Calculated properties

Crystal; Space group; System; Method; Remark; ⁶⁹Ga quadrupole coupling constant [MHz]; N↑ − N↓ in the atom's Voronoi cell [electrons]
wurtzite gallium nitride; P6₃mc, hexagonal; rhenium-on-gallium substitution (Re(Ga)), charge +2, spin 1, about C3v symmetry, nucleus: Ga with 4 N at 1.92 to 2.02 Å, 3.25 Å from the atom with the most spin, mean of 6 alike; r2SCAN on HSE06 geometries; -; 27.5; 0.015
beta-gallium oxide; -; zirconium-on-gallium substitution complexed with a beryllium-on-gallium substitution (Zr(Ga)–Be(Ga)), charge +1, spin 1/2, on the Ga site with 4 O at a mean 1.84 Å and the Ga site with 6 O at a mean 2.00 Å, about C1 symmetry, nucleus: Ga with 6 O at 1.92 to 2.11 Å, 2.11 Å from the atom with the most spin; r2SCAN on HSE06 geometries; -; 20.1; -0.007
monoclinic IGZO; P2/m, monoclinic; nitrogen-on-oxygen substitution complexed with a nitrogen-on-oxygen substitution (N(O)–N(O)), Ga and Zn ordered in rows, charge +2, spin 1, on the O site with 2 Ga and 2 Zn at a mean 1.99 Å and the O site with 3 In and 1 Zn at a mean 2.12 Å, about C1 symmetry, nucleus: Ga with 4 O at 1.87 to 2.13 Å and 1 N at 2.00 Å, 2.81 Å from the atom with the most spin; DD-PBE0 on HSE06 geometries; the ground state is unsure; -16.4; 0.058